DFT results

[transition-state theory on r2SCAN+rVV10] bare TiN(100), reaction [C7H5O2]* + MoCl5 → Cl* + [C7H5O2]MoCl4* at a full inhibitor layer of benzoic acid (bound by PhCOOH → C7H5O2* + ½ H2; 5.6 per nm²), 1.78 nm² cell, gas at 10 Pa (remark: not checked against measurements; each molecule is taken to wait as the bound ion; from a constrained structure, not a true saddle; its electronic state is in doubt; the adsorbed precursor is ionized, so this holds only at about one per cell; the final products' energy is unknown; with estimated vibrations): log10 of the net rate per site in s⁻¹ at 250 °C, ignoring competing reactions = -82.3, log10 of the net rate per site in s⁻¹ at 400 °C, ignoring competing reactions = -61.6, log10 of the net rate per site in s⁻¹ at 550 °C, ignoring competing reactions = -49.1
[transition-state theory on optB88-vdW//r2SCAN+rVV10] clean (0001) surface of ruthenium, reaction [C4H9S]* + AlH3(NMe3) → H* + [C4H9S]AlH2(NMe3) (AlH3(NMe3) = trihydrido(trimethylamine)aluminium) at a full inhibitor layer of butanethiol (bound by BuSH → C4H9S* + ½ H2; 5.7 per nm²), A = 1.57 nm², P = 10 Pa (remark: not checked against measurements; from a constrained structure, not a true saddle; other bonds change too; the top may be a constrained point on the way into the layer; with estimated vibrations): log10 of the net rate per site in s⁻¹ at 150 °C, ignoring competing reactions = -25.4, log10 of the net rate per site in s⁻¹ at 250 °C, ignoring competing reactions = -20.6, log10 of the net rate per site in s⁻¹ at 350 °C, ignoring competing reactions = -17.3
[transition-state theory on r2SCAN+rVV10] a-Al2O3 with 7.2 F/nm², reaction Ru(tmm)(CO)3 → Ru(tmm)(CO)2* + CO (Ru(tmm)(CO)3 = tricarbonyl(trimethylenemethane)ruthenium) at a full inhibitor layer of aniline (bound by aniline → aniline*; 0.9 per nm²), A = 1.11 nm², P = 10 Pa (remark: not checked against measurements; an unconfirmed saddle; one patch of a glass that a learned potential made; the slab has a lower form; with estimated vibrations): Ea(from adsorbed state, 250 °C) in the Arrhenius rate law = 1.83 eV, log10 of the first-order pre-exponential factor for reaction of the adsorbed species in s⁻¹ at 250 °C = 12.8, log10[k(250 °C)/s⁻¹] for the adsorbed precursor state reacting = -4.9, base-10 logarithm of the reverse rate coefficient in s⁻¹ at 250 °C = 10.1, lg of the reactive collision probability at the surface at 250 °C = -16.4
[transition-state theory on r2SCAN+rVV10] amorphous HfO2 with 6.7 OH/nm², reaction O-H* + Hf(MeCp)2Me2 → O-Hf(MeCp)2Me* + CH4 (Hf(MeCp)2Me2 = dimethylbis(methylcyclopentadienyl)hafnium) at a full inhibitor layer of acetylacetone (enol) (bound by Hacac + OH* → C5H7O2* + H2O; 3.3 per nm²), less one molecule per cell,, A = 1.19 nm², P = 10 Pa (remark: not checked against measurements; a surface atom is drawn up, over an unknown barrier; one patch of a glass that a learned potential made; with estimated vibrations): Arrhenius activation energy for desorption of the gaseous product at 250 °C = 0.01 eV, log10(A_des / s⁻¹) for the gaseous product at 250 °C = 12.9, log10 k_des (k_des in s⁻¹) for the gaseous product at 250 °C = 12.8
[transition-state theory on ωB97M-V//r2SCAN+rVV10] amorphous SiO2 with 4.1 OH/nm², reaction O-H* + AlH3(NMe3) → O-AlH2(NMe3)* + H2 (AlH3(NMe3) = trihydrido(trimethylamine)aluminium) at a full inhibitor layer of (dimethylamino)trimethylsilane (bound by SiMe3(NMe2) + H* → SiC3H9* + C2H7N; 2.8 per nm²), A = 1.45 nm², P = 10 Pa (remark: not checked against measurements; one patch of a glass that a learned potential made; the slab has a lower form; with estimated vibrations): log10[k(250 °C)/s⁻¹] for the adsorbed precursor state reacting = 0.2
[transition-state theory on rev-vdW-DF2//r2SCAN+rVV10] clean (110) surface of tungsten, reaction Hf(MeCp)2Me(OMe) → Hf(MeCp)2(OMe)* + Me* (Hf(MeCp)2Me(OMe) = methoxo(methyl)bis(methylcyclopentadienyl)hafnium) at a full inhibitor layer of aniline (bound by aniline → C6H6N* + ½ H2; 2.7 per nm²), less one molecule per cell,, A = 1.48 nm², P = 10 Pa (remark: not checked against measurements; a lower path may exist; a product has no bond to the surface, and might desorb; an unconfirmed saddle; with estimated vibrations): base-10 logarithm of the reverse rate coefficient in s⁻¹ at 250 °C = 7.0
[optB88-vdW//r2SCAN+rVV10] clean (111) surface of copper, tricarbonyl(trimethylenemethane)ruthenium adsorbed on a full inhibitor layer of imidazole (bound by imidazole → C3H3N2* + ½ H2; 6.1 per nm²), less one molecule per cell,, slab cell with a surface area of 1.48 nm² (remark: not checked against measurements): molecular adsorption energy, E(surface + molecule) − E(surface) − E(molecule) = -0.72 eV
[r2SCAN+rVV10] amorphous Si3N4 with 4.3 NH2 and 4.3 NH per nm², reaction N-H* + Ru(dmpd)2 → N-Ru(dmpd)* + Hdmpd (Ru(dmpd)2 = bis(2,4-dimethylpentadienyl)ruthenium), 1.16 nm² cell (remark: not checked against measurements; its edge-sharing tetrahedra may be unusually reactive; one patch of a glass that a learned potential made; the slab has a lower form): reaction energy including product desorption, relative to the separated reactants, with the surface annealed = 0.68 eV
[transition-state theory on r2SCAN+rVV10] H-terminated Si0.5Ge0.5(100)-(2×1) (one H per dimer atom), reaction Si-H* + Hf(NEtMe)4 → Si-Hf(NEtMe)3* + HNEtMe (Hf(NEtMe)4 = tetrakis(ethylmethylamido)hafnium), A = 1.22 nm², P = 10 Pa (remark: this method missed its lab check on sticking probabilities; crowded by its periodic images; one random arrangement of the alloy; with estimated vibrations): log10 of the net rate per site in s⁻¹ at 150 °C, ignoring competing reactions = -1.4, log10 of the net rate per site in s⁻¹ at 250 °C, ignoring competing reactions = -2.0, log10 of the net rate per site in s⁻¹ at 350 °C, ignoring competing reactions = -2.4, log10 of the net rate per site in s⁻¹ at 450 °C, ignoring competing reactions = -2.6
[transition-state theory on optB88-vdW//r2SCAN+rVV10] bare cubic TaN(100), distorted, reaction Ta(NMe2)5 → Ta(NMe2)4* + NMe2* (Ta(NMe2)5 = pentakis(dimethylamido)tantalum) at a full inhibitor layer of aniline (bound by aniline → C6H6N* + ½ H2; 3.9 per nm²), 1.54 nm² cell, gas at 10 Pa (remark: not checked against measurements; a structure isn't fully relaxed; from a constrained structure, not a true saddle; its electronic state is in doubt; the ideal slab's distortion is peculiar to this cell; with estimated vibrations): Ea(from adsorbed state, 250 °C) in the Arrhenius rate law = 6.61 eV, log10[k(250 °C)/s⁻¹] for the adsorbed precursor state reacting = -53.5, lg of the reactive collision probability at the surface at 250 °C = -65.4